Simulation summary

GaIn2AlO6 (P-6m2) by rVV10 => mh* (harmonic average over directions) 2.027 m0